First-principles data

| formula | case | functional | remark | result |
|---|---|---|---|---|
| perovskite cell of 8 CaTiO₃ units with 1 of its titanium atoms replaced by cerium | unstressed, P1 symmetry, axes ordered a ≤ b ≤ c (pseudocubic) | PBEsol on r2SCAN+rVV10 geometries | this method missed its lab check | optical permittivity along a 5.82; optical permittivity along b 5.77; optical permittivity along c 5.73 |
| bare Ir(111) | reaction OMe* → H2C=O* + H* (ligand's decomposition on a metal; following MeOH → OMe* + H), 1.02 nm² cell | r2SCAN+rVV10 | - | Bader charge of the reacting C atom at the transition state 0.87 e; Bader charge of the reacting O atom at the transition state -1.11 e; Bader charge of the reacting H atom at the transition state -0.11 e |
| bare β-Si₃N₄(101̄0) slab | etch step HCl(g) → Cl (on 1 Si) + H (on 1 N) (HCl splitting its H-Cl bond, starting over Si and N), in-plane cell area of 1.32 nm² | RPBE//r2SCAN+rVV10 | not checked against measurements | reaction energy (from the separated reactants to the product) -3.61 eV |
| amorphous indium-gallium oxide (1:1 In:Ga) | 18 non-hydroxyl O atoms (those within 4 Å of the defect) at an O vacancy holding two H (charge +2; as one H on metal and a hydroxyl; the missing O was bonded to 2 In and 1 Ga; nearest metals Ga at 1.8 Å, In at 2.3 Å, In at 2.9 Å, In at 3.7 Å and Ga at 3.7 Å) | r2SCAN | not checked against measurements; a learned potential made the glass; without the cell's charged background, about 0.2 eV higher per unit of positive charge | mean initial-state O 1s binding-energy shift (relative to the same atoms without the defect) 0.16 eV |